Calculated properties

trigonal barium metatantalate (space group P-31m, #162), ruthenium incorporated on the tantalum sublattice (RuTa), 25% Ru doping by vdW-DF2 -> M_tot per cell 3 Bohr magnetons, largest local spin magnetic moment μ_spin 1.931 Bohr magnetons
trigonal Hf4ZrTiN6 (space group P3, #143), neutral antisite titanium on the hafnium sublattice (TiHf) (site 1 of 2), 36-atom supercell by r2SCAN -> mean outward displacement of first-shell atoms from the defect site -0.024 Å, displacement d_max of the most displaced host atom 0.029 Å
orthorhombic Ca3MgO4 (space group Pmmm, #47), gold incorporated on the magnesium sublattice (AuMg), substituted fraction x = 1/4 by HSE06 -> calculated E_LUMO − E_HOMO 1.820 eV, M_tot per cell 1 Bohr magnetons, largest local spin magnetic moment μ_spin 0.497 Bohr magnetons
TiRh4Zn2Al (space group P4/mmm) by rMS-RPBEl -> D(E) averaged from about 0.4 eV below to about 0.4 eV above EF 0.242 states/eV per atom
monoclinic RhAsP (010) (space group P2_1/c, #14), 11.8-Å-thick slab by HSE06 -> calculated energy band gap 0.30 eV
LaOAt, selenium incorporated on the oxygen sublattice (SeO) in a sheet, substituted fraction x = 1/8 by HSE06 -> calculated widest band gap in the vicinity of the Fermi level 3.992 eV, calculated E_LUMO − E_HOMO 3.992 eV
monoclinic ordered BeSiP0.5As1.5 (space group C2, #5), tin incorporated on the arsenic sublattice (SnAs) (site 2 of 2), substituted fraction x = 1/24 by LDA -> calculated widest band gap in the vicinity of the Fermi level 0.591 eV, calculated E_LUMO − E_HOMO 0.000 eV
MgCd4Te5 (space group R3m) by PBEsol -> calculated Eg^dir 0.862 eV
Cu2ZnSnS4 (space group I-42m), Be substituting for Sn, 1 in 4 by HSE06 -> calculated widest band gap in the vicinity of the Fermi level 0.848 eV, calculated E_LUMO − E_HOMO 0.000 eV, largest local spin magnetic moment μ_spin 0.124 Bohr magnetons
hexagonal Fe6AlGaB (space group P-6, #174) by MACE-MPA-0 (machine-learned potential) -> Hill-averaged shear modulus GH 68.10 GPa, modulus of elasticity (Hill average) 179.2 GPa, maximum zone-centre vibrational frequency of the computational cell 546.4 1/cm, VRH Poisson's ratio 0.316, longitudinal sound speed in the polycrystalline material 5.957 km/s, transverse sound velocity vt of the polycrystalline aggregate 3.090 km/s
W2Mo2S5Te3 (space group P3m1), neutral Te vacancy (site 2 of 3), 48-atom cell by HSE06 -> calculated E_LUMO − E_HOMO 0.192 eV, M_tot per cell 0.000 Bohr magnetons, largest local spin magnetic moment μ_spin 0.000 Bohr magnetons
hexagonal Y6PdBi2 (10-10) (space group P-62m, #189), 21.7-Å-thick slab by PBEsol -> D(E) averaged from about 0.2 eV below to about 0.2 eV above EF 1.420 states/eV per atom
trigonal MgBeSe2 (11-20) (space group P3m1, #156), 9.7-Å-thick slab by PBEsol -> E_vac − E_VBM 5.82 eV
tetragonal Rh8Co (100) (space group I4/mmm, #139), 8.0-Å-thick slab by PBEsol (remark: not the ground state; doubtful) -> magnetic moment 0.25 μB/atom
monoclinic Au3InBi2 (space group C2/m, #12), magnesium incorporated on the indium sublattice (MgIn), substituted fraction x = 1/6 by PBEsol -> ΔE_sub -0.36 eV
monoclinic ScRhNiSi3 (space group C2/m, #12), tin incorporated on the silicon sublattice (SnSi) (3-fold site), substituted fraction x = 1/24 by vdW-DF-cx -> D(E) averaged from about 0.4 eV below to about 0.4 eV above EF 0.378 states/eV per atom
tetragonal Tl2CuNiF6 (space group P4/mmm, #123), zinc incorporated on the thallium sublattice (ZnTl), substituted fraction x = 1/6 by PBEsol (remark: not the ground state; doubtful: the result may have an error that comes from the set-up or the analysis) -> mean dopant–neighbour distance over the 12 closest atoms 2.634 Å
TiVMo2N4 (space group P3m1), Sn substituting for V, 1 in 4 by PBEsol -> ΔE_sub 5.64 eV
Ta5W4Pt (space group P4/mmm) by MACE-MPA-0 (machine-learned potential) -> E_form -0.19 eV atom⁻¹
cubic calcium pyrotantalate (space group Fd-3m, #227), cobalt incorporated on the calcium sublattice (CoCa), substituted fraction x = 1/8 by DSH -> calculated E_LUMO − E_HOMO 4.850 eV, M_tot per cell 3 Bohr magnetons, largest local spin magnetic moment μ_spin 2.690 Bohr magnetons
tetragonal NbMo2 (110) (space group I4/mmm, #139), 9.0-Å-thick slab by HISS (remark: doubtful) -> electron work function 4.51 eV
Cu3Au-type PtNi3, tantalum incorporated on the nickel sublattice (TaNi), substituted fraction x = 1/24 by PBEsol -> ΔE_sub -1.70 eV
Sr2GdO4 (space group Pbam), (010) surface, 15.1 Å film by PBEsol -> calculated energy band gap 0.00 eV
monoclinic FeW3B4 (space group Pc, #7) by MACE-MPA-0 (machine-learned potential) -> Hill-averaged shear modulus GH 157.9 GPa, modulus of elasticity (Hill average) 408.1 GPa, maximum zone-centre vibrational frequency of the computational cell 645.2 1/cm, mixing energy relative to WB and FeB in the I41/amd structure 75.82 meV per atom, VRH Poisson's ratio 0.292, longitudinal sound speed in the polycrystalline material 6.322 km/s
CsCrSe2 (space group R-3m) by PBEsol -> E_form -0.75 eV atom⁻¹
trigonal GeBrAt (space group P3m1, #156), neutral astatine monovacancy (VAt), 27-atom supercell by r2SCAN (remark: doubtful: the moment doesn't fit the electron count, so bands are partly filled on this k-mesh) -> calculated widest band gap in the vicinity of the Fermi level 1.177 eV, calculated E_LUMO − E_HOMO 0.000 eV
orthorhombic W2Ir5Pt (space group Amm2, #38), neutral tungsten monovacancy (VW) (site 1 of 2), 32-atom supercell by PBEsol -> D(E) averaged from about 0.4 eV below to about 0.4 eV above EF 0.567 states/eV per atom
LaFeIn5 (space group P4/mmm), Mg substituting for In (12-fold site), 1 in 20 by r2SCAN+rVV10 (remark: not the ground state) -> D(E) averaged from about 0.4 eV below to about 0.4 eV above EF 0.515 states/eV per atom, spin polarisation of the electronic states near the Fermi level -21.16 %, M_tot per cell 8.371 Bohr magnetons, largest local spin magnetic moment μ_spin 2.504 Bohr magnetons
SnGe3 (space group P2/m), (100) surface, 6.8 Å film, hydrogen-capped by r2SCAN (remark: doubtful: a label or description may not fit the structure that was computed) -> conduction band minimum below the vacuum level 4.25 eV
CaPd2In7 (space group I4/mmm), neutral In vacancy (10-fold site), 30-atom cell, from the pure elements by vdW-DF-cx (remark: doubtful: it includes the strain energy of another functional's geometry) -> ΔEf 2.07 eV
AgGaTe2 (space group I-42d), Hg substituting for Ga, 1 in 8 by PET-OMAD-S+D3(BJ) (machine-learned potential) -> ΔE_sub 0.76 eV
CaPS3 (space group P21/c), C substituting for P, 1 in 8 by HSE06 -> calculated widest band gap in the vicinity of the Fermi level 2.604 eV, calculated E_LUMO − E_HOMO 1.658 eV, M_tot per cell 1 Bohr magnetons, largest local spin magnetic moment μ_spin 0.232 Bohr magnetons